{"formula": "tetragonal ordered Ca3Sn0.5Ge0.5O", "sg": "P4/mmm, tetragonal", "case": "+1.2% (001) biaxial strain", "xc": "GGA-PBEsol", "energy relative to the unstrained cell [meV/atom]": 2.494, "mean in-plane stress, positive in tension [GPa]": 1.657}
{"formula": "InAl3O6", "sg": "Cm", "case": "+1% biaxial strain in the (001) plane, other dimensions held", "xc": "PW91", "remark": "doubtful: it includes the strain energy of another functional's geometry", "energy relative to the unstrained cell [meV/atom]": 2.622}
{"formula": "Y3ScIn2N6", "sg": "Pmmm", "case": "+2% biaxial strain in the (001) plane", "xc": "PET-OMAD-S (machine-learned potential)", "energy relative to the unstrained cell [meV/atom]": 11.51, "mean in-plane stress, positive in tension [GPa]": 6.814}
{"formula": "cubic ordered Ba0.5Sr0.5HfO3", "sg": "Fm-3m, cubic", "case": "-1.5% (001) biaxial strain", "xc": "GGA-PBEsol", "energy relative to the unstrained cell [meV/atom]": 8.693, "mean in-plane stress, positive in tension [GPa]": -6.527}
{"formula": "monoclinic ordered Mg0.5Zn0.5SiO3", "sg": "C2/c, monoclinic", "case": "shear strain of +0.75% between the [100] and [010] directions", "xc": "r²SCAN", "energy relative to the unstrained cell [meV/atom]": 0.131, "shear stress [GPa]": 0.497}
{"formula": "carbon (C)", "case": "two-dimensional structure, under an in-plane biaxial strain of +1.5%", "xc": "rVV10", "energy relative to the unstrained cell [meV/atom]": 14.49, "mean in-plane stress, positive in tension [N/m]": 5.693}
{"formula": "cubic ordered Zn0.25Cd0.75Te", "sg": "P-43m, cubic", "case": "under uniaxial strain of -1.2% in the [110] direction", "xc": "bond-order (force field)", "energy relative to the unstrained cell [meV/atom]": 0.730, "uniaxial stress, positive in tension [GPa]": -0.618}
{"formula": "B20 ruthenium monosilicide", "case": "(001)-plane biaxial strain: +3%, cell clamped out of plane", "xc": "GGA-PBEsol", "energy relative to the unstrained cell [meV/atom]": 32.77, "mean in-plane stress, positive in tension [GPa]": 12.69}